Calculated properties

rock-salt InP (space group Fm-3m), S substituting for P, 1 in 16 / HSE / substitution energy E_sub -1.63 eV
tetragonal TiCrN (space group P4/nmm, tetragonal), neutral chromium monovacancy (V_Cr), 24-atom host supercell / GGA-PBEsol / electronic DOS in a window of about ±0.4 eV centered on the Fermi energy 0.530 states/eV per atom / spin polarization near the Fermi level 0.44 % / total spin magnetic moment of the cell 0.333 μ_B / largest atomic spin magnetic moment 0.126 μ_B
orthorhombic In2BiSe4 (space group Imma, orthorhombic), arsenic at the selenium position (As_Se) (next to 1 Bi and 3 In), 1-in-16 replacement / r²SCAN / electronic DOS in a window of about ±0.4 eV centered on the Fermi energy 0.211 states/eV per atom
rhombohedral Ca3LaNi8 (space group R3m, rhombohedral) / HSE / electronic DOS in a window of about ±0.4 eV centered on the Fermi energy 0.477 states/eV per atom
NaLiBe2As2 (space group P-3m1), (11-20) surface, 9.5 Å film / TPSS / VBM depth below vacuum 4.49 eV
cubic SrPt4In (space group F-43m, cubic), aluminum at the indium position (Al_In), 1-in-4 replacement / r²SCAN / lattice parameter along the a axis 7.684 angstrom / mean distance between the dopant and its 16 nearest neighbours 3.271 angstrom / ΔV_atom/V_atom -0.356 %
double perovskite In2MnNiO6 (010), film thickness 10.6 Å / r²SCAN / VBM depth below vacuum 6.15 eV
trigonal NbW3Mo2C3 (space group P3m1, trigonal) / r2SCAN+SOC / electronic DOS in a window of about ±0.4 eV centered on the Fermi energy 0.428 states/eV per atom
CsMnInCl6 (space group P312) / GGA-PBEsol / volume per atom 31.8 Å³/atom
ZnCuW2S8 (space group C2) / r2SCAN+rVV10 / volume per atom 21.1 Å³/atom
tetragonal La2SbTe3 (space group P4/nmm, tetragonal) / GGA-PBEsol / frequency of the lowest Γ-point optical mode (negative values denote imaginary frequencies) 30.38 cm^-1
orthorhombic MoPd5 (space group Cmmm, orthorhombic) / GGA-PBEsol / volume per atom 14.6 Å³/atom
tetragonal Ca3Ag2Ga (space group P4/mmm, tetragonal) / GAM / heat of formation -0.20 eV per atom
tetragonal ordered Mg0.5Cd0.25Hg0.25Se (space group I-42m, tetragonal), gallium at the mercury position (Ga_Hg), 1-in-4 replacement / r²SCAN / lattice parameter along the a axis 6.079 angstrom / unit cell dimension c 11.94 angstrom / mean distance between the dopant and its 4 nearest neighbours 2.521 angstrom / ΔV_atom/V_atom -0.345 %
monoclinic MgH4O2I2 (space group C2/m, monoclinic), selenium at the iodine position (Se_I), 1-in-6 replacement / WC / total spin magnetic moment of the cell 1.001 μ_B / largest atomic spin magnetic moment 0.362 μ_B
tetragonal Sn4BiTe5 (space group I4/m, tetragonal), selenium at the tellurium position (Se_Te) (next to 1 Bi and 5 Sn), 1-in-15 replacement / PET-OMAD-S (machine-learned potential) / substitution energy E_sub -0.19 eV